{"formula": "reaction RuH2(PF3)4(g) → Ru(s) + 4 PF3(g) + H2(g)", "xc": "rev-vdW-DF2", "remark": "this method missed its lab check, putting depositions too far uphill", "reaction energy from total electronic energies [eV]": 2.13, "thermodynamic driving force as ΔG of reaction at 200 °C, each gas at 1 bar [eV]": -1.04, "thermodynamic driving force as ΔG of reaction at 300 °C, each gas at 1 bar [eV]": -1.64, "thermodynamic driving force as ΔG of reaction at 400 °C, each gas at 1 bar [eV]": -2.23}
{"formula": "the reaction Mo(PhMe)2(g) + 3 H2(g) → Mo(s) + PhMe(g) + 7/2 C2H4(g)", "xc": "RPBE//rev-vdW-DF2", "remark": "this method missed its lab check, putting depositions too far uphill", "reaction energy from total electronic energies [eV]": -1.04, "thermodynamic driving force as ΔG of reaction at 200 °C, each gas at 1 bar [eV]": -1.81, "thermodynamic driving force as ΔG of reaction at 300 °C, each gas at 1 bar [eV]": -2.05, "thermodynamic driving force as ΔG of reaction at 400 °C, each gas at 1 bar [eV]": -2.27}
{"formula": "reaction Ir(C2H4)2(acac)(g) + 7 HCOOH(g) → Ir(s) + 16 CO(g) + 29/2 H2(g)", "case": "acac: acetylacetonate", "xc": "RPBE//rev-vdW-DF2", "remark": "this method missed its lab check, putting depositions too far uphill", "reaction energy from total electronic energies [eV]": 16.87, "thermodynamic driving force as ΔG of reaction at 200 °C, each gas at 1 bar [eV]": -1.63, "thermodynamic driving force as ΔG of reaction at 300 °C, each gas at 1 bar [eV]": -4.71, "thermodynamic driving force as ΔG of reaction at 400 °C, each gas at 1 bar [eV]": -7.81}
{"formula": "reaction Rh(acac)3(g) + 9/2 N2H4(g) → Rh(s) + 9 HCN(g) + 6 CO(g) + 15 H2(g)", "case": "acac: acetylacetonate", "xc": "rev-vdW-DF2", "remark": "this method missed its lab check, putting depositions too far uphill", "reaction energy from total electronic energies [eV]": 20.15, "thermodynamic driving force as ΔG of reaction at 200 °C, each gas at 1 bar [eV]": -0.78, "thermodynamic driving force as ΔG of reaction at 300 °C, each gas at 1 bar [eV]": -4.24, "thermodynamic driving force as ΔG of reaction at 400 °C, each gas at 1 bar [eV]": -7.74}